Simulation summary

We ran r²SCAN on hexagonal diamond Si in P63/mmc (-1% uniaxial strain along [0001]) and found that its average transverse strain is 0.143 %.
We ran GGA-PBEsol on tetragonal Ba2Sc2O5 in P4/mmm (external pressure of 9 GPa) and found that its lowest ω_opt(Γ) (< 0 if imaginary) is 94.52 cm-1.